Calculated properties

| formula | method | remark | ΔE of reaction with adsorbates at infinite separation [eV] |
|---|---|---|---|
| the reaction C2H5* → C2H4* + H* on Rh(100) | r2SCAN+rVV10//rev-vdW-DF2 | not checked against measurements | -0.48 |